Simulation summary

Formula  Space group  Case  Functional  Remark  Result
MgCd₂ZnSe₄  Amm2  -3.6% [100] uniaxial strain  GGA-PBEsol  doubtful  static dielectric constant 10
Sn₂ZrTiO₆  P4/mmm  -  GGA-PBE  doubtful  electron effective mass 0.79 m_e